Simulation summary

compound & symmetry & theory & remark & computed least direct gap [eV] \\
\hline
TbBiCl6 & Amm2 & HSE06 & 4f levels left out & 4.17 \\